First-principles data

Li1 Np1 O4 (space group C2/m, #12), spin-restricted | r2SCAN meta-GGA | theoretical density: 6.98 g/cc | E$_{coh}$ per atom: 5.45 eV per atom
vacancy-ordered double perovskite Cs$_{2}$WCl$_{6}$ (space group Fm-3m, #225) | r2SCAN+U+rVV10 | theoretical density: 4.14 g/cc | decomposition energy (negative if stable): -76 meV per atom
Ba1 F1 Rh1 Sn1 (space group P4/nmm, #129) | r2SCAN meta-GGA | theoretical density: 6.74 g/cc | decomposition energy (negative if stable): 19 meV per atom | E$_{coh}$ per atom: 4.87 eV per atom | N(E$_{F}$): 0.15 per eV per atom
Gd2 Hf4 O11 (space group C222, #21) | r2SCAN meta-GGA | theoretical density: 9.47 g/cc | decomposition energy (negative if stable): 102 meV per atom | E$_{coh}$ per atom: 7.51 eV per atom
Ag1 Cl2 Cs1 (space group Cmme, #67) | r2SCAN meta-GGA | theoretical density: 3.99 g/cc
Ni5 Ti1 (space group P6/mmm, #191) | GGA-PBE | theoretical density: 7.67 g/cc | E$_{coh}$ per atom: 4.97 eV per atom | N(E$_{F}$): 1.27 per eV per atom
Lu3O4Cl (space group Cm) | r2SCAN meta-GGA | theoretical density: 8.71 g/cc | decomposition energy (negative if stable): 86 meV per atom | E$_{coh}$ per atom: 6.80 eV per atom
Yb2SnS4 (space group Cmmm) | r2SCAN meta-GGA | theoretical density: 5.77 g/cc | decomposition energy (negative if stable): 17 meV per atom | E$_{coh}$ per atom: 4.36 eV per atom | N(E$_{F}$): 1.39 per eV per atom
Au4 Br3 Cl1 (space group Imm2, #44) | r2SCAN+D4 | theoretical density: 8.04 g/cc | decomposition energy (negative if stable): 15 meV per atom
Li1 Nb1 O3 (space group C2/m, #12) | r2SCAN meta-GGA | theoretical density: 4.00 g/cc | decomposition energy (negative if stable): 75 meV per atom | E$_{coh}$ per atom: 6.03 eV per atom; vs lab value: Li1 Nb1 O3 (ilmenite, R3c): density = 4.628 g/cm³ (single crystal)
K3 O6 Sc1 (space group P6$_{3}$/m, #176) | r2SCAN meta-GGA | theoretical density: 2.41 g/cc | E$_{coh}$ per atom: 3.94 eV per atom
Hg1 Mo1 O4 (space group I-4, #82) | r2SCAN meta-GGA | theoretical density: 5.23 g/cc | decomposition energy (negative if stable): 146 meV per atom | E$_{coh}$ per atom: 4.34 eV per atom
Cl12 Cs3 Rb3 Sc2 (space group Ia-3d, #230) | r2SCAN+rVV10 | theoretical density: 2.63 g/cc | decomposition energy (negative if stable): 108 meV per atom | E$_{coh}$ per atom: 3.82 eV per atom
LiCrF4 (space group P3) | r2SCAN+U | theoretical density: 3.57 g/cc | decomposition energy (negative if stable): 40 meV per atom
BaIn2Po4 (space group I422) | r2SCAN meta-GGA | theoretical density: 6.95 g/cc | decomposition energy (negative if stable): 11 meV per atom | E$_{coh}$ per atom: 2.99 eV per atom
Au1 Ge4 Rb3 (space group Pmmn, #59) | r2SCAN+rVV10 | theoretical density: 4.78 g/cc | decomposition energy (negative if stable): -47 meV per atom | E$_{coh}$ per atom: 3.12 eV per atom